Simulation summary

* CaAu2Zn2Ga2 [R-3m], Ag_Zn, substituted fraction x = 1/8: r2SCAN meta-GGA mean density of states in a window of roughly ±0.4 eV centred on EF 0.340 states/eV per atom
* CsUHfTe5 [Pmma]: PBEsol+SOC mean density of states in a window of roughly ±0.4 eV centred on EF 0.817 states/eV per atom, largest atomic spin magnetic moment 1.478 μB, maximum magnitude of the site-projected orbital moment 2.165 μB
* In2Te [P-3m1], I substituting for Te, 1 in 9: MS-PBEl (remark: doubtful) mean density of states in a window of roughly ±0.4 eV centred on EF 0.289 states/eV per atom
* TaW [P-1]: r²SCAN+SOC mean density of states in a window of roughly ±0.4 eV centred on EF 0.699 states/eV per atom